Within DFT-PBE, cubic ordered PbTe0.25S0.75 (space group #221) (remark: doubtful: the cell and its end members may not have kept one structure) is found to have an alloy formation enthalpy from the Fm-3m parent compounds PbTe and PbS of 70.14 meV per atom.